FSG (SiOF) with 7 at.% F (modeled as Si36F8O68), reaction Si-F + HF → Si-F + HF of one molecule with one Si-F bond, at one 1.58 Å bond picked as typical, with the attacked Si bonded to F at 1.58, O at 1.60, O at 1.60 and O at 1.61 Å, and the leaving F to 1 Si by r²SCAN on r²SCAN+rVV10 geometries (remark: not checked against measurements; the glass is a bond-switching model) -> energy of the molecule beside the bond before it reacts (relative to the free gas and the empty glass) -0.28 eV
[Co(C2H8N2)(H2O)4]³⁺ complex in water, octahedral, singlet, ligand bound by 2 amine N; ligand, in any protonation state: ethylenediamine by B3LYP-D4/C-PCM with 12 explicit outer waters -> mean bond length from Co to the ligand's amine N 1.939 Å, mean bond length from Co to water 1.945 Å, number of hydrogen bonds donated to the outer waters 9, number of hydrogen bonds accepted from the outer waters 2
disordered RuO2 layer on Ru(0001), with 3.8 OH per nm² (a model of ruthenium's native oxide), tricarbonyl(trimethylenemethane)ruthenium adsorbed on a full inhibitor layer of butanethiol (bound by BuSH + OH* → C4H9S* + H2O; 3.8 per nm²), less one molecule per cell,, 1.57 nm² cell, gas at 10 Pa by transition-state theory on optB88-vdW//r²SCAN+rVV10 (remark: not checked against measurements; its electronic state is in doubt; one patch of a glass that a learned potential made; the reference layer relaxed to a lower form; with estimated vibrations) -> log10 of the equilibrium fractional coverage by the intact molecule, ignoring reactions (250 °C) -7.5
diamond cubic Si (space group Fd-3m), interstitial Pd, in the lowest form on its migration path by DFT (PBEsol) (remark: the same calculation in r2SCAN missed its lab check) -> isotropic principal value of the elastic dipole (positive if it expands the crystal) (charge 0) 4.2 eV
(2×1)-reconstructed Si0.5Ge0.5(100) surface with each dimer atom terminated by one chlorine atom, etch step (*Ge)2(*GeCl)SiCl + HCl(g) → (*Ge)(*GeCl)SiCl2 + *GeH (HCl breaking the Si-Ge back bond), at the Si that starts bonded to Cl at 2.04, Ge at 2.38, Ge at 2.39 and Ge at 2.46 Å, whose 2.38 Å bond breaks, 1.22 nm² cell by r²SCAN+rVV10 (remark: one random arrangement of the alloy) -> Si-Cl distance at the transition state (a bond that the reaction forms) 2.81 Å, Ge-H distance at the transition state (a bond that the reaction forms) 1.75 Å, Cl-H distance at the transition state (a bond that the reaction breaks) 1.86 Å, Si-Ge distance at the transition state (a bond that the reaction breaks) 2.79 Å, lower bound on the transition state's imaginary frequency 466 cm-1
aqueous cleavage of the Si-Si bond of Si(NH2)3-SiH3 (a cluster model of silicon-rich nitride) by HF, 3 further explicit waters, etchant at 1 mol/L, associative path by ωB97M-V/C-PCM//B3LYP-D4 (remark: this method missed its lab check; probably overstates the barrier, as another protonated group would leave first) -> Gibbs energy barrier at 25 °C (largest rise from the reactants or any minimum reached first, even off the path) 68.4 kJ/mol, log10 of the Eyring rate per bond in s⁻¹ (25 °C, 1 mol/L of etchant) 0.8
N_O defect in a-In-Zn-O (In/Zn = 1/5), at an O site originally bonded to Zn at 1.94 Å, Zn at 1.96 Å, Zn at 1.96 Å, Zn at 2.03 Å by DFT (r2SCAN) (remark: a learned potential made the glass; not checked against measurements, and a related check on crystals missed; one site in one model) -> reaction energy of filling the O vacancy (negative if favourable) (from ½N2, charge 0 when empty and -1 when filled, Fermi level at the conduction band minimum) 0.57 eV, reaction energy of filling the O vacancy (negative if favourable) (from ½N2, charge +2 when empty and -1 when filled, Fermi level at the conduction band minimum) 0.74 eV
SiClI3(ads) on IrSi(011) (b < a < c setting) with outermost Si layer by detailed balance with unit sticking on optB88-vdW//rev-vdW-DF2 (remark: the same calculation in rev-vdW-DF2 missed its lab check on binding energies; some starts fell apart, so it may be short-lived) -> log10 of the desorption rate constant in s⁻¹ (200 °C) 7.4, log10 of the desorption rate constant in s⁻¹ (300 °C) 9.0, log10 of the desorption rate constant in s⁻¹ (400 °C) 10.1
H-terminated GaN(0001)-(2×2) with N adatoms, neutral Al atom on Ga's site, 1.05 nm² cell by r²SCAN+rVV10 (remark: this method missed its lab check) -> segregation energy from the fifth atomic layer to the top atomic layer (a covered site) (negative if favourable) 0.42 eV, segregation energy from the fifth atomic layer to the top atomic layer (a site that bears an adatom) (negative if favourable) 0.20 eV, segregation energy from the fifth atomic layer to the third atomic layer (negative if favourable) -0.02 eV
the gas-phase silylation AlH(CH3)2 + Si2H6 → AlH(SiH3)(CH3) + SiH3CH3 by ωB97X-D3(BJ) -> reaction entropy at 298 K and 1 bar 9.0 J/(mol K), zero-point contribution to the reaction enthalpy 3.2 kJ/mol
low-density amorphous InGaZnO4 (4.75 g/cm³), O atom (bonded to 2 In, 1 Ga and 1 Zn at 1.90 to 2.31 Å), defect-free, quenched sample 4 by r²SCAN with semicore states (remark: such values missed their lab check; a learned potential made the glass) -> quadrupole coupling C_Q of ¹⁷O 2.90 MHz
second activated complex formed as NH3 breaks the Si–N bond of SiF3–NHSiH3 (a cluster mimicking silicon nitride) in aqueous medium, 3 further explicit waters, etchant at 1 mol/L, associative path; at this point: H transfer by B3LYP-D4/C-PCM -> Si-N distance (bond to the leaving group) 1.804 Å, magnitude of the imaginary frequency 778 cm-1
β-silicon nitride (space group No. 176), C_N–H_i, charge -1, spin 1/2, on the N site with 3 Si at a mean 1.74 Å, about Cs symmetry, nucleus: Si with 4 N at 1.73 to 1.84 Å, with the most spin, mean of 2 alike by PBEsol on HSE06 geometries (remark: this charge is never the stable one; the isotropic part lacks core polarization) -> isotropic ²⁹Si hyperfine coupling a -44.8 MHz, axial ²⁹Si hyperfine coupling b (A∥ = a + 2b) -18.6 MHz
a-TiO2 with a surface OH coverage of 4.1 per nm², reaction [C6H5N]H* + Ru(EtCp)2 → [C6H5N]Ru(EtCp)* + EtCpH (Ru(EtCp)2 = bis(ethylcyclopentadienyl)ruthenium) at a full inhibitor layer of aniline (bound by aniline + OH* → C6H6N* + H2O; 2.7 per nm²), less one molecule per cell,, 1.46 nm² cell, gas at 10 Pa by transition-state theory on HSE06-D3(BJ)//r²SCAN+rVV10 (remark: not checked against measurements; an unconfirmed saddle; one patch of a glass that a learned potential made; the separated products may be too high; with estimated vibrations) -> log10 of the net rate per site in s⁻¹, ignoring competing reactions (150 °C) -16.4, log10 of the net rate per site in s⁻¹, ignoring competing reactions (250 °C) -13.2, log10 of the net rate per site in s⁻¹, ignoring competing reactions (350 °C) -11.1
In-Ga-Zn oxide (amorphous, 2:1:2 metal atomic ratio), In atom (bonded to 6 O; 3.94 Å from the defect) at interstitial H (charge -1; as H on metal; nearest metals In at 1.9 Å, In at 2.0 Å, Zn at 3.1 Å, Zn at 3.2 Å and In at 3.3 Å) by HSE06 on r²SCAN geometries (remark: such values missed their lab check, which had only other elements; a learned potential made the glass; the structure isn't a minimum in HSE06; usually not the lowest form at this charge) -> quadrupole coupling C_Q of ¹¹⁵In -224 MHz
P-doped wurtzite Al0.75Sc0.25N (4.17% anion substitution), stress-free, one quasi-random Al36Sc12P2N46 cell by DFT (r2SCAN) (remark: the same calculation in r2SCAN+rVV10 missed its lab check) -> electromechanical coupling kt² 11.7 %